Relaxed structures from a DFT study of an adlayer of CoCp on Co/Si-terminated CoSi2(110)

They can include metastable forms and reference structures, such as a clean host or a free molecule. Learned potentials proposed many of the starting structures, and made any amorphous part.

A slab (C20Co44H20Si80), relaxed in rev-vdW-DF2 with the first 72 atoms held:
164
Lattice="13.1029 0 0 -4.3676 12.3535 0 0 0 27.5" pbc="T T F"
Co 0 0 6
Co 6.551 0 6
Si 2.184 0.772 6
Si 8.735 0.772 6
Si 0 2.316 6
Si 6.551 2.316 6
Co 2.184 3.088 6
Co 8.735 3.088 6
Si 4.368 3.861 6
Si 10.919 3.861 6
Si 2.184 5.405 6
Si 8.735 5.405 6
Co -2.184 6.177 6
Co 4.368 6.177 6
Si 0 6.949 6
Si 6.551 6.949 6
Si -2.184 8.493 6
Si 4.368 8.493 6
Co 0 9.265 6
Co 6.552 9.265 6
Si 2.184 10.037 6
Si 8.735 10.037 6
Si 0 11.581 6
Si 6.551 11.581 6
Co 3.276 0 7.891
Co 9.827 0 7.891
Si 5.46 0.772 7.891
Si 12.011 0.772 7.891
Si 3.276 2.316 7.891
Si 9.827 2.316 7.891
Co -1.092 3.088 7.891
Co 5.459 3.088 7.891
Si 1.092 3.861 7.891
Si 7.643 3.861 7.891
Si -1.092 5.405 7.891
Si 5.46 5.405 7.891
Co 1.092 6.177 7.891
Co 7.643 6.177 7.891
Si 3.276 6.949 7.891
Si 9.827 6.949 7.891
Si 1.092 8.493 7.891
Si 7.643 8.493 7.891
Co -3.276 9.265 7.891
Co 3.276 9.265 7.891
Si -1.092 10.037 7.891
Si 5.46 10.037 7.891
Si -3.276 11.581 7.891
Si 3.276 11.581 7.891
Co 0 0 9.783
Co 6.551 0 9.783
Si 2.184 0.772 9.783
Si 8.735 0.772 9.783
Si 0 2.316 9.783
Si 6.551 2.316 9.783
Co 2.184 3.088 9.783
Co 8.735 3.088 9.783
Si 4.368 3.861 9.783
Si 10.919 3.861 9.783
Si 2.184 5.405 9.783
Si 8.735 5.405 9.783
Co -2.184 6.177 9.783
Co 4.368 6.177 9.783
Si 0 6.949 9.783
Si 6.551 6.949 9.783
Si -2.184 8.493 9.783
Si 4.368 8.493 9.783
Co 0 9.265 9.783
Co 6.552 9.265 9.783
Si 2.184 10.037 9.783
Si 8.735 10.037 9.783
Si 0 11.581 9.783
Si 6.551 11.581 9.783
Si 5.49 0.771 11.689
Si 12.041 0.771 11.689
Si 3.245 2.317 11.69
Si 9.796 2.317 11.689
Co 5.436 3.105 11.669
Co 11.988 3.105 11.669
Si 1.103 3.833 11.689
Si 7.655 3.833 11.689
Si -1.103 5.434 11.689
Si 5.449 5.434 11.689
Co 1.115 6.161 11.672
Co 7.666 6.161 11.672
Si 3.306 6.948 11.689
Si 9.857 6.948 11.689
Si 1.061 8.494 11.689
Si 7.613 8.494 11.689
Co 3.253 9.282 11.669
Co 9.804 9.282 11.669
Si -1.08 10.009 11.689
Si 5.471 10.01 11.689
Si -3.287 11.61 11.689
Si 3.265 11.61 11.689
Co -1.069 12.338 11.672
Co 5.483 12.337 11.672
Si 2.15 0.797 13.516
Si 8.701 0.796 13.516
Si 0.034 2.293 13.512
Si 6.586 2.292 13.512
Si 4.449 3.803 13.549
Si 11.001 3.803 13.548
Si -0.034 6.973 13.516
Si 6.517 6.974 13.516
Si -2.149 8.469 13.513
Si 4.402 8.47 13.512
Si 2.265 9.979 13.549
Si 8.816 9.98 13.548
Co 0.004 0.008 13.588
Co 6.556 0.007 13.588
Co 2.178 3.083 13.588
Co 8.731 3.082 13.589
Si 2.107 5.459 13.552
Si 8.658 5.459 13.553
Co -2.179 6.184 13.588
Co 4.372 6.185 13.588
Co -0.005 9.258 13.588
Co 6.546 9.259 13.588
Si -0.078 11.636 13.553
Si 6.474 11.637 13.552
Co 3.283 4.628 15.214
Co 9.837 4.629 15.214
Co 1.1 10.804 15.214
Co 7.651 10.804 15.214
H 4.008 2.435 16.844
H 10.598 2.45 16.849
H 5.591 4.636 16.849
H -0.952 4.672 16.836
H 1.862 8.624 16.848
H 8.378 8.609 16.84
H -3.143 10.811 16.846
H 3.413 10.849 16.838
H 12.728 0.641 16.88
H 6.148 0.657 16.869
H 8.008 3.236 16.884
H 1.428 3.257 16.87
C 3.666 3.466 16.878
C 10.242 3.477 16.88
C 2.304 3.901 16.885
C 8.874 3.892 16.892
C 4.504 4.632 16.88
C 11.064 4.654 16.874
C 2.299 5.334 16.897
C 8.85 5.325 16.899
C 3.659 5.785 16.888
C 10.204 5.795 16.882
H 7.958 5.949 16.89
H 1.416 5.969 16.885
H 3.992 6.821 16.877
H 10.521 6.836 16.865
H -0.729 9.408 16.881
H 5.797 9.43 16.87
C 8.036 9.641 16.876
C 1.505 9.652 16.88
C 0.137 10.065 16.89
C 6.673 10.074 16.885
C 2.326 10.829 16.875
C 8.873 10.806 16.879
C 0.111 11.498 16.899
C 6.668 11.508 16.899
C 1.464 11.97 16.884
C 8.028 11.959 16.889
H -0.782 12.121 16.89
H 5.785 12.143 16.89

A slab (C20Co44H20Si80), relaxed in rev-vdW-DF2 with the first 72 atoms held:
164
Lattice="13.1029 0 0 -4.3676 12.3535 0 0 0 27.5" pbc="T T F"
Co 0 0 6
Co 6.551 0 6
Si 2.184 0.772 6
Si 8.735 0.772 6
Si 0 2.316 6
Si 6.551 2.316 6
Co 2.184 3.088 6
Co 8.735 3.088 6
Si 4.368 3.861 6
Si 10.919 3.861 6
Si 2.184 5.405 6
Si 8.735 5.405 6
Co -2.184 6.177 6
Co 4.368 6.177 6
Si 0 6.949 6
Si 6.551 6.949 6
Si -2.184 8.493 6
Si 4.368 8.493 6
Co 0 9.265 6
Co 6.552 9.265 6
Si 2.184 10.037 6
Si 8.735 10.037 6
Si 0 11.581 6
Si 6.551 11.581 6
Co 3.276 0 7.891
Co 9.827 0 7.891
Si 5.46 0.772 7.891
Si 12.011 0.772 7.891
Si 3.276 2.316 7.891
Si 9.827 2.316 7.891
Co -1.092 3.088 7.891
Co 5.459 3.088 7.891
Si 1.092 3.861 7.891
Si 7.643 3.861 7.891
Si -1.092 5.405 7.891
Si 5.46 5.405 7.891
Co 1.092 6.177 7.891
Co 7.643 6.177 7.891
Si 3.276 6.949 7.891
Si 9.827 6.949 7.891
Si 1.092 8.493 7.891
Si 7.643 8.493 7.891
Co -3.276 9.265 7.891
Co 3.276 9.265 7.891
Si -1.092 10.037 7.891
Si 5.46 10.037 7.891
Si -3.276 11.581 7.891
Si 3.276 11.581 7.891
Co 0 0 9.783
Co 6.551 0 9.783
Si 2.184 0.772 9.783
Si 8.735 0.772 9.783
Si 0 2.316 9.783
Si 6.551 2.316 9.783
Co 2.184 3.088 9.783
Co 8.735 3.088 9.783
Si 4.368 3.861 9.783
Si 10.919 3.861 9.783
Si 2.184 5.405 9.783
Si 8.735 5.405 9.783
Co -2.184 6.177 9.783
Co 4.368 6.177 9.783
Si 0 6.949 9.783
Si 6.551 6.949 9.783
Si -2.184 8.493 9.783
Si 4.368 8.493 9.783
Co 0 9.265 9.783
Co 6.552 9.265 9.783
Si 2.184 10.037 9.783
Si 8.735 10.037 9.783
Si 0 11.581 9.783
Si 6.551 11.581 9.783
Co 3.252 0.015 11.671
Co 9.805 0.018 11.671
Si 5.471 0.744 11.691
Si 12.022 0.742 11.688
Si 3.264 2.343 11.69
Si 9.816 2.345 11.688
Co -1.069 3.07 11.669
Co 5.484 3.073 11.67
Si 1.122 3.859 11.69
Si 7.675 3.861 11.688
Si -1.121 5.407 11.689
Si 5.429 5.406 11.688
Co 1.069 6.195 11.671
Co 7.619 6.192 11.671
Si 3.286 6.918 11.688
Si 9.839 6.921 11.69
Si 1.081 8.522 11.688
Si 7.632 8.52 11.69
Co -3.251 9.25 11.67
Co 3.298 9.248 11.669
Si -1.06 10.037 11.689
Si 5.49 10.036 11.69
Si -3.307 11.582 11.688
Si 3.246 11.583 11.69
Si -0.076 2.374 13.547
Si 6.471 2.367 13.547
Si 4.331 3.88 13.514
Si 10.888 3.888 13.513
Si 2.215 5.376 13.514
Si 8.774 5.385 13.514
Si -2.262 8.547 13.546
Si 4.294 8.549 13.544
Si 2.154 10.065 13.514
Si 8.699 10.057 13.514
Si 0.037 11.562 13.515
Si 6.582 11.553 13.514
Si 2.268 0.716 13.556
Si 8.815 0.709 13.556
Co 2.186 3.091 13.59
Co 8.744 3.098 13.585
Co -2.183 6.173 13.59
Co 4.361 6.165 13.586
Si 0.083 6.889 13.557
Si 6.638 6.892 13.559
Co 0.01 9.275 13.587
Co 6.555 9.267 13.591
Co 2.183 12.349 13.591
Co 8.728 12.342 13.586
Co 1.074 1.525 15.214
Co 7.661 1.571 15.214
Co -1.082 7.741 15.214
Co 5.439 7.701 15.214
H 11.999 0.703 16.824
H 9.871 2.244 16.848
H 5.491 2.389 16.846
H -0.395 3.321 16.842
H 7.739 3.906 16.811
H 3.253 6.878 16.812
H 9.82 8.501 16.828
H 3.955 9.497 16.828
H -1.068 10.065 16.829
C 1.106 0.309 16.883
C 6.907 0.64 16.904
C 8.336 0.594 16.909
H 3.272 0.922 16.902
C -0.089 1.091 16.864
C 2.223 1.209 16.906
C 8.827 1.941 16.877
C 6.513 2.016 16.878
C 0.288 2.475 16.875
C 1.717 2.547 16.896
C 7.701 2.82 16.857
H 2.312 3.457 16.895
H 5.519 5.403 16.865
H 0.229 5.879 16.907
H 10.621 5.911 16.881
C 5.465 6.489 16.886
C -1.832 6.782 16.889
C -0.401 6.766 16.908
H 7.629 7.108 16.917
C 4.267 7.267 16.857
C 6.579 7.393 16.914
C -2.254 8.149 16.869
C 0.061 8.124 16.891
H 1.099 8.448 16.876
C 4.64 8.653 16.868
C 6.069 8.729 16.898
C -1.083 8.978 16.867
H 6.661 9.641 16.898
H -3.21 11.577 16.859
H 4.581 12.048 16.907
H 1.87 12.137 16.909

A slab (C20Co44H20Si80), relaxed in rev-vdW-DF2 with the first 72 atoms held:
164
Lattice="13.1029 0 0 -4.3676 12.3535 0 0 0 27.5" pbc="T T F"
Co 0 0 6
Co 6.551 0 6
Si 2.184 0.772 6
Si 8.735 0.772 6
Si 0 2.316 6
Si 6.551 2.316 6
Co 2.184 3.088 6
Co 8.735 3.088 6
Si 4.368 3.861 6
Si 10.919 3.861 6
Si 2.184 5.405 6
Si 8.735 5.405 6
Co -2.184 6.177 6
Co 4.368 6.177 6
Si 0 6.949 6
Si 6.551 6.949 6
Si -2.184 8.493 6
Si 4.368 8.493 6
Co 0 9.265 6
Co 6.552 9.265 6
Si 2.184 10.037 6
Si 8.735 10.037 6
Si 0 11.581 6
Si 6.551 11.581 6
Co 3.276 0 7.891
Co 9.827 0 7.891
Si 5.46 0.772 7.891
Si 12.011 0.772 7.891
Si 3.276 2.316 7.891
Si 9.827 2.316 7.891
Co -1.092 3.088 7.891
Co 5.459 3.088 7.891
Si 1.092 3.861 7.891
Si 7.643 3.861 7.891
Si -1.092 5.405 7.891
Si 5.46 5.405 7.891
Co 1.092 6.177 7.891
Co 7.643 6.177 7.891
Si 3.276 6.949 7.891
Si 9.827 6.949 7.891
Si 1.092 8.493 7.891
Si 7.643 8.493 7.891
Co -3.276 9.265 7.891
Co 3.276 9.265 7.891
Si -1.092 10.037 7.891
Si 5.46 10.037 7.891
Si -3.276 11.581 7.891
Si 3.276 11.581 7.891
Co 0 0 9.783
Co 6.551 0 9.783
Si 2.184 0.772 9.783
Si 8.735 0.772 9.783
Si 0 2.316 9.783
Si 6.551 2.316 9.783
Co 2.184 3.088 9.783
Co 8.735 3.088 9.783
Si 4.368 3.861 9.783
Si 10.919 3.861 9.783
Si 2.184 5.405 9.783
Si 8.735 5.405 9.783
Co -2.184 6.177 9.783
Co 4.368 6.177 9.783
Si 0 6.949 9.783
Si 6.551 6.949 9.783
Si -2.184 8.493 9.783
Si 4.368 8.493 9.783
Co 0 9.265 9.783
Co 6.552 9.265 9.783
Si 2.184 10.037 9.783
Si 8.735 10.037 9.783
Si 0 11.581 9.783
Si 6.551 11.581 9.783
Co 3.252 0.016 11.669
Co 9.804 0.017 11.669
Si 5.471 0.744 11.689
Si 12.022 0.744 11.688
Si 3.264 2.345 11.69
Si 9.816 2.345 11.689
Co -1.069 3.071 11.672
Co 5.483 3.072 11.672
Si 1.122 3.859 11.69
Si 7.673 3.859 11.688
Si -1.123 5.405 11.69
Si 5.428 5.405 11.689
Co 1.069 6.193 11.669
Co 7.62 6.193 11.669
Si 3.287 6.921 11.689
Si 9.839 6.921 11.689
Si 1.081 8.522 11.689
Si 7.632 8.522 11.689
Co -3.252 9.249 11.672
Co 3.299 9.248 11.672
Si -1.062 10.036 11.689
Si 5.489 10.036 11.689
Si -3.307 11.582 11.688
Si 3.245 11.582 11.69
Si 2.266 0.718 13.547
Si 8.815 0.714 13.549
Si 4.332 3.883 13.516
Si 10.885 3.886 13.515
Si 2.216 5.38 13.513
Si 8.77 5.382 13.513
Si 0.08 6.891 13.547
Si 6.632 6.891 13.548
Si 2.15 10.063 13.515
Si 8.699 10.06 13.515
Si 0.034 11.559 13.512
Si 6.584 11.556 13.512
Si -0.076 2.374 13.553
Si 6.473 2.37 13.552
Co 2.186 3.094 13.59
Co 8.74 3.097 13.587
Co 4.361 6.169 13.588
Co 10.914 6.172 13.589
Si -2.263 8.547 13.553
Si 4.29 8.548 13.553
Co 0.004 9.274 13.587
Co 6.554 9.271 13.588
Co 2.179 12.349 13.589
Co 8.728 12.346 13.586
Co 1.09 1.524 15.214
Co 7.656 1.547 15.214
Co -1.078 7.723 15.214
Co 5.464 7.71 15.214
H 9.956 1.789 16.839
H 6.066 5.476 16.838
H -0.157 5.603 16.843
H 7.771 7.585 16.844
H 1.23 7.932 16.832
H -2.787 11.607 16.823
H 5.949 0.004 16.883
C 1.35 0.315 16.867
H 12.206 0.338 16.854
C 8.156 0.434 16.881
C 6.757 0.732 16.891
C 0.041 0.888 16.878
H 3.385 1.277 16.85
C 2.304 1.387 16.881
C 8.875 1.675 16.875
C 6.612 2.156 16.897
C 0.185 2.314 16.902
C 1.583 2.622 16.899
H 5.67 2.702 16.886
C 7.921 2.739 16.883
H -0.629 3.036 16.895
H 2.021 3.617 16.898
H 8.15 3.802 16.864
H 10.304 6.198 16.885
H 3.538 6.442 16.869
C 5.784 6.526 16.875
C -0.587 6.601 16.878
C -1.982 6.915 16.892
C 4.449 7.036 16.885
C 6.686 7.642 16.878
C 0.147 7.833 16.872
C -2.11 8.342 16.902
C 4.524 8.467 16.899
C 5.907 8.841 16.889
H -3.044 8.899 16.895
C -0.794 8.909 16.884
H 3.678 9.151 16.89
H 6.297 9.856 16.88
H -0.553 9.969 16.867
H 4.23 11.794 16.85

A slab (C25Co45H25Si80), relaxed in rev-vdW-DF2 with the first 72 atoms held:
175
Lattice="13.1029 0 0 -4.3676 12.3535 0 0 0 27.5" pbc="T T F"
Co 0 0 6
Co 6.551 0 6
Si 2.184 0.772 6
Si 8.735 0.772 6
Si 0 2.316 6
Si 6.551 2.316 6
Co 2.184 3.088 6
Co 8.735 3.088 6
Si 4.368 3.861 6
Si 10.919 3.861 6
Si 2.184 5.405 6
Si 8.735 5.405 6
Co -2.184 6.177 6
Co 4.368 6.177 6
Si 0 6.949 6
Si 6.551 6.949 6
Si -2.184 8.493 6
Si 4.368 8.493 6
Co 0 9.265 6
Co 6.552 9.265 6
Si 2.184 10.037 6
Si 8.735 10.037 6
Si 0 11.581 6
Si 6.551 11.581 6
Co 3.276 0 7.891
Co 9.827 0 7.891
Si 5.46 0.772 7.891
Si 12.011 0.772 7.891
Si 3.276 2.316 7.891
Si 9.827 2.316 7.891
Co -1.092 3.088 7.891
Co 5.459 3.088 7.891
Si 1.092 3.861 7.891
Si 7.643 3.861 7.891
Si -1.092 5.405 7.891
Si 5.46 5.405 7.891
Co 1.092 6.177 7.891
Co 7.643 6.177 7.891
Si 3.276 6.949 7.891
Si 9.827 6.949 7.891
Si 1.092 8.493 7.891
Si 7.643 8.493 7.891
Co -3.276 9.265 7.891
Co 3.276 9.265 7.891
Si -1.092 10.037 7.891
Si 5.46 10.037 7.891
Si -3.276 11.581 7.891
Si 3.276 11.581 7.891
Co 0 0 9.783
Co 6.551 0 9.783
Si 2.184 0.772 9.783
Si 8.735 0.772 9.783
Si 0 2.316 9.783
Si 6.551 2.316 9.783
Co 2.184 3.088 9.783
Co 8.735 3.088 9.783
Si 4.368 3.861 9.783
Si 10.919 3.861 9.783
Si 2.184 5.405 9.783
Si 8.735 5.405 9.783
Co -2.184 6.177 9.783
Co 4.368 6.177 9.783
Si 0 6.949 9.783
Si 6.551 6.949 9.783
Si -2.184 8.493 9.783
Si 4.368 8.493 9.783
Co 0 9.265 9.783
Co 6.552 9.265 9.783
Si 2.184 10.037 9.783
Si 8.735 10.037 9.783
Si 0 11.581 9.783
Si 6.551 11.581 9.783
Si 5.475 0.734 11.642
Co 11.967 3.084 11.638
Si 7.647 3.83 11.61
Si 1.065 3.896 11.636
Si -1.052 5.394 11.604
Co 3.304 9.23 11.645
Si 5.446 10.061 11.633
Co 3.245 0.043 11.66
Co 9.84 0.007 11.697
Si 12.04 0.782 11.702
Si 9.776 2.315 11.73
Si 3.207 2.384 11.683
Co 5.434 3.071 11.669
Si 5.423 5.402 11.679
Co 1.108 6.218 11.677
Si 3.319 6.906 11.708
Si 9.905 6.935 11.725
Si 1.076 8.539 11.659
Si 7.624 8.522 11.689
Co -3.267 9.251 11.72
Si -1.074 10.066 11.694
Si -3.279 11.607 11.683
Si 3.279 11.572 11.681
Co 7.652 6.146 11.841
Si 10.825 3.83 13.518
Si 6.481 7.163 13.488
Si -2.037 8.445 13.5
Co 6.438 9.409 13.507
Si 2.239 9.953 13.513
Si 8.718 10.06 13.483
Si -0.034 11.693 13.527
Co 0.09 0.086 13.557
Si 8.684 0.79 13.583
Si 2.276 0.994 13.58
Si 6.376 2.089 13.603
Si 0.002 2.363 13.565
Co 8.591 3.123 13.562
Co 2.029 3.427 13.622
Co 6.404 4.356 13.603
Si 9.003 5.531 13.6
Co -1.827 6.131 13.563
Si 4.264 8.379 13.585
Co 0.053 9.37 13.588
Si 6.525 11.774 13.648
Co 2.173 12.242 13.565
Si 4.287 3.369 13.706
Si 2.201 5.721 13.696
Co 4.473 6.004 13.731
Si 0.251 7.113 13.682
Co 4.495 1.211 14.997
Co -0.606 4.029 15.002
Co 2.217 8.114 15.03
C 8.203 5.862 15.334
C 7.003 6.816 15.288
Co 7.738 10.847 15.263
C 7.564 4.479 15.369
C 5.728 5.977 15.463
C 6.157 4.601 15.581
H 8.12 3.603 15.748
H 7.074 7.697 15.929
H 5.539 3.854 16.062
H 4.934 6.324 16.132
H 8.901 6.068 16.164
H 3.245 10.492 16.173
H -0.764 11.217 16.331
C 2.831 9.518 16.427
H 2.083 1.046 16.521
H 10.08 4.303 16.459
H 4.673 8.256 16.48
C -0.392 12.222 16.512
C 3.164 1.037 16.604
H 11.423 1.984 16.592
C 11.87 2.972 16.646
C 11.156 4.204 16.552
C -1.01 5.284 16.647
H -1.267 6.339 16.599
C 3.595 8.322 16.584
H 0.614 9.861 16.621
H -2.873 10.794 16.576
C 5.337 0.263 16.683
C 1.458 9.185 16.658
H 1.84 11.97 16.669
H -0.042 0.652 16.828
C 4.02 2.156 16.835
C 0.153 3.294 16.785
C 0.287 4.715 16.791
H 8.651 8.639 16.84
C 9.16 10.816 16.758
C 5.364 1.672 16.887
H 0.977 2.596 16.887
H 1.227 5.245 16.859
C 2.703 7.26 16.92
C 8.314 9.671 16.884
C 8.344 11.982 16.882
H 3.689 3.184 16.976
C 1.384 7.797 16.968
H 6.262 2.253 17.082
H 2.995 6.231 17.12
C 6.975 10.132 17.073
C 6.993 11.561 17.082
H 0.477 7.265 17.225
H 6.095 9.515 17.222
H 6.125 12.205 17.203

A slab (C25Co45H25Si80), relaxed in rev-vdW-DF2 with the first 72 atoms held:
175
Lattice="13.1029 0 0 -4.3676 12.3535 0 0 0 27.5" pbc="T T F"
Co 0 0 6
Co 6.551 0 6
Si 2.184 0.772 6
Si 8.735 0.772 6
Si 0 2.316 6
Si 6.551 2.316 6
Co 2.184 3.088 6
Co 8.735 3.088 6
Si 4.368 3.861 6
Si 10.919 3.861 6
Si 2.184 5.405 6
Si 8.735 5.405 6
Co -2.184 6.177 6
Co 4.368 6.177 6
Si 0 6.949 6
Si 6.551 6.949 6
Si -2.184 8.493 6
Si 4.368 8.493 6
Co 0 9.265 6
Co 6.552 9.265 6
Si 2.184 10.037 6
Si 8.735 10.037 6
Si 0 11.581 6
Si 6.551 11.581 6
Co 3.276 0 7.891
Co 9.827 0 7.891
Si 5.46 0.772 7.891
Si 12.011 0.772 7.891
Si 3.276 2.316 7.891
Si 9.827 2.316 7.891
Co -1.092 3.088 7.891
Co 5.459 3.088 7.891
Si 1.092 3.861 7.891
Si 7.643 3.861 7.891
Si -1.092 5.405 7.891
Si 5.46 5.405 7.891
Co 1.092 6.177 7.891
Co 7.643 6.177 7.891
Si 3.276 6.949 7.891
Si 9.827 6.949 7.891
Si 1.092 8.493 7.891
Si 7.643 8.493 7.891
Co -3.276 9.265 7.891
Co 3.276 9.265 7.891
Si -1.092 10.037 7.891
Si 5.46 10.037 7.891
Si -3.276 11.581 7.891
Si 3.276 11.581 7.891
Co 0 0 9.783
Co 6.551 0 9.783
Si 2.184 0.772 9.783
Si 8.735 0.772 9.783
Si 0 2.316 9.783
Si 6.551 2.316 9.783
Co 2.184 3.088 9.783
Co 8.735 3.088 9.783
Si 4.368 3.861 9.783
Si 10.919 3.861 9.783
Si 2.184 5.405 9.783
Si 8.735 5.405 9.783
Co -2.184 6.177 9.783
Co 4.368 6.177 9.783
Si 0 6.949 9.783
Si 6.551 6.949 9.783
Si -2.184 8.493 9.783
Si 4.368 8.493 9.783
Co 0 9.265 9.783
Co 6.552 9.265 9.783
Si 2.184 10.037 9.783
Si 8.735 10.037 9.783
Si 0 11.581 9.783
Si 6.551 11.581 9.783
Co 5.462 3.094 11.585
Co -1.108 12.335 11.607
Si 5.456 0.778 11.658
Si 12.035 0.772 11.679
Si 3.275 2.31 11.658
Si 9.794 2.319 11.683
Co 12.001 3.1 11.7
Si 1.123 3.835 11.694
Si 7.651 3.843 11.671
Si -1.138 5.426 11.703
Si 5.434 5.413 11.669
Co 1.071 6.184 11.679
Si 3.285 6.936 11.679
Si 9.858 6.924 11.72
Si 1.084 8.526 11.681
Si 7.612 8.522 11.711
Co 3.295 9.258 11.711
Si -1.078 10.028 11.679
Si 5.487 10.006 11.712
Si -3.29 11.595 11.684
Si 3.237 11.605 11.701
Co 5.464 12.341 11.672
Co 7.639 6.169 11.767
Co -3.267 9.258 11.764
Si 2.245 0.761 13.518
Si 8.653 0.779 13.469
Si 0.098 2.305 13.497
Si 6.458 2.369 13.52
Si 4.416 3.811 13.476
Si 10.944 3.851 13.518
Si 2.208 5.329 13.463
Co 4.319 6.114 13.54
Si -0.001 6.889 13.49
Si 6.558 7.008 13.549
Co 0.024 9.352 13.546
Si 2.155 10.133 13.498
Si -0.033 11.646 13.502
Si 6.481 11.617 13.522
Co 0.05 0.052 13.552
Co 6.457 0.105 13.619
Co 2.299 3.04 13.612
Co 8.657 3.041 13.557
Si 8.731 5.431 13.612
Si 4.327 8.545 13.637
Co 6.527 9.287 13.642
Si 8.736 10.013 13.58
Co 10.919 6.17 13.652
Si -2.199 8.478 13.65
Co 4.137 1.194 14.913
Co 7.698 11.033 15.244
Co 9.745 4.365 15.286
Co 5.296 7.405 15.324
Co -0.753 7.879 15.282
H 5.638 4.719 15.938
H 1.976 7.85 15.89
H 8.704 1.919 16.317
H 11.394 2.354 16.334
H 3.18 5.804 16.329
H 0.65 10.143 16.3
C 5.427 5.675 16.409
C 1 7.938 16.358
H 6.156 2.531 16.547
C 3.784 0.152 16.645
C 5.167 0.521 16.588
H -0.052 0.99 16.606
C 3.013 1.353 16.641
C 5.24 1.95 16.58
C 3.915 2.463 16.611
C 9.209 2.842 16.588
C 10.624 3.061 16.62
H 3.629 3.51 16.619
C 4.131 6.258 16.596
C 0.279 9.156 16.55
H 1.653 12.199 16.585
C 12.596 0.014 16.742
H 10.39 0.462 16.701
H 1.931 1.421 16.682
H -0.979 11.497 16.68
H 0.465 5.812 16.805
C 0.185 6.862 16.835
C 6.827 12.097 16.8
H 7.476 6.478 16.867
C 6.4 6.603 16.903
H -3.107 10.995 16.872
C 8.919 11.126 16.902
C 8.575 4.056 16.991
C 10.856 4.405 17.038
C 7.944 10.087 17.047
H 5.685 10.203 16.987
C 6.649 10.696 16.978
H 7.506 4.215 17.086
H -1.271 4.856 17.148
H 8.165 9.026 17.14
C 4.313 7.534 17.216
C -0.979 8.831 17.151
C 9.591 5.022 17.266
C -1.034 7.419 17.326
C 5.706 7.728 17.419
H -1.76 9.525 17.447
H 3.524 8.221 17.511
H 9.419 6.043 17.594
H -1.854 6.882 17.785
H 6.158 8.561 17.938
